DFT results

Formula	Symmetry	Case	Theory	V/N [Å^3/atom]
lutetium bromide Lu2Br5	P21/m, #11	uniaxial strain ∥ [010]: -1.5%	r2SCAN+D3(BJ)	28.0